W vacancy in a stack of orthorhombic Hf0.5Zr0.5O2 between W(001) electrodes with 6.0 more O per nm², in the interfacial atomic layer of the electrode at interface 1, 2 O and 6 W nearest neighbours, areal density 7.5×10¹³ cm⁻² by r²SCAN (remark: one site in one model; includes another atom's leaving its site; includes a wider rearrangement of the stack; not checked against measurements) → formation energy at the electrode's Fermi level (against bcc W) 1.23 eV
Cl on the O site of o-Hf₀.₅Zr₀.₅O₂ sandwiched between TiN(111) electrodes having 5.6 more O per nm², N = 6.3×10¹³ cm⁻², 1.5 Å from the electrode's outermost plane at interface 1, site with 2 Hf and 3 Ti bonds by LAK (remark: one site in one model; not checked against measurements) → formation energy at the electrode's Fermi level (against Cl2 molecules and O2 molecules) 5.85 eV
an O vacancy in a stack of monoclinic HfO2(010) between TiN(001) electrodes with 3.7 more O per nm², 6.7 Å from the electrode's outer plane at interface 2, in the monoclinic HfO2, at a site bonded to 3 Hf, 9.4×10¹³ per cm² by HSE06 (remark: one site in one model; includes a wider rearrangement of the stack; a lone defect's would differ; not checked against measurements) → formation energy at the electrode's Fermi level (against O2 molecules) 5.78 eV, scavenging energy to move this site's O into the electrode (negative if favourable) (on an inner site of the electrode's N, which is pushed towards the interface or into it) 6.81 eV, scavenging energy to move this site's O into the electrode (negative if favourable) (in a vacancy of N that the electrode already has) 1.98 eV, energy to move this site's O to the nearer interface (negative if favourable) 3.54 eV
N_i in an Pt(111)/a-HfO₂/Pt(111) stack, 0.9 angstrom from the electrode's outer atomic plane at interface no. 1, 9.9×10¹³ per square centimetre by r²SCAN (remark: one site in one model; not checked against measurements) → formation energy at the electrode's Fermi level (against N2 molecules) 0.42 eV
Al_Ti in the Ti₃AlC(001)/a-HfO₂/Ti₃AlC(001) stack, 7.2×10¹³ cm⁻² in the electrode's outermost atomic plane at interface 1, on a site with bonds to 4 Al, 1 C and 1 O by PBEsol (remark: one site in one model; not checked against measurements) → formation energy at the electrode's Fermi level (against fcc Al and hcp Ti) 0.81 eV
O on N's site in a stack of amorphous ZrO2 between TiN(001) electrodes, 4.2 Å inside the electrode from interface 1, at a site bonded to 6 Ti, 8.6×10¹³ per cm² by HSE06 (remark: one site in one model; far spins add noise; not checked against measurements) → formation energy at the electrode's Fermi level (against O2 molecules and N2 molecules) -1.66 eV
O vacancy in amorphous SiO₂ stack with TiN(001) electrodes and 1.7 extra O per nm², interface 1, a-SiO₂ side, 3.9 Å from the electrode's surface plane, site bonded to 2 Si, 8.6×10¹³ /cm² by r²SCAN (remark: one site in one model; not checked against measurements) → formation energy at the electrode's Fermi level (against O2 molecules) 5.65 eV, scavenging energy to move this site's O into the electrode (negative if favourable) (on an inner site of the electrode's N, which is pushed towards the interface or into it) 3.77 eV, scavenging energy to move this site's O into the electrode (negative if favourable) (in a vacancy of N that the electrode already has) 0.95 eV, energy to move this site's O to the nearer interface (negative if favourable) 1.70 eV
H-for-O substitution in the Mo(110)/a-SiO₂/Mo(110) stack (excess O: 1.8 nm⁻²), N = 8.9×10¹³ cm⁻², 1.1 Å from the electrode's outermost plane at interface 1, site with 2 Mo and 1 Si bonds by r²SCAN (remark: one site in one model; the defect moves or rebonds away from this site; includes a wider rearrangement of the stack; not checked against measurements) → formation energy at the electrode's Fermi level (against H2 molecules and O2 molecules) 3.71 eV